Computed values

HSE06 gives the nitrogen vacancy with added oxygen near the interface between Si2N2O and (001) silicon (at a depth of 0.2 Å in the Si from interface 1) (remark: one site in one model; includes a wider rearrangement of the stack; not checked against measurements) an energy released on binding a free O atom, with the defect in charge state -1 both before and after of 7.36 eV.
r2SCAN predicts that the nitrogen vacancy with added oxygen near the interface between Si3N4 and (001) silicon (within non-crystalline Si3N4, 0.3 Å from interface no. 1) (remark: one site in one model; the defect moves or rebonds away from this site; includes a wider rearrangement of the stack; not checked against measurements) has an energy released on binding a free O atom, with the defect in charge state -1 both before and after of 7.42 eV.